DFT results

With r2SCAN+rVV10, we obtain for interstitial H near the interface of amorphous Al2O3 on monolayer MoS2 (0.4 Å into the monolayer MoS2 from interface 1, bonded to 1 O at charge +1, bonded to 1 S at charge -1) (remark: one site in one model; one charge is only metastable; its depth differs with its charge; the same calculation in HSE06 missed its lab check) a transition level above valence band of monolayer MoS2 (+1/-1) of 2.58 eV. Calculations on interstitial oxygen close to the interface of a-SiO2 on 1L MoS2 (0.1 Å into the monolayer MoS2 from interface 1, bonded to 1 S at charge 0, bonded to 1 S at charge -2) with r2SCAN+rVV10 (remark: one site in one model; one charge is only metastable; a charge may be bound only by the small cell; the same calculation in HSE06 missed its lab check) yield a transition level above valence band of monolayer MoS2 (0/-1) of 2.02 eV. With HISS, we obtain for interstitial oxygen close to the interface of a-HfO2 on 1L MoS2 (0.2 Å into the monolayer MoS2 from interface 2, bonded to 1 Hf + 1 S at charge 0, bonded to 1 H + 2 Hf at charge -2) (remark: one site in one model; the defect moves or rebonds away from this site; its depth differs with its charge; the same calculation in HSE06 missed its lab check) a transition level above valence band of monolayer MoS2 (0/-2) of 2.05 eV.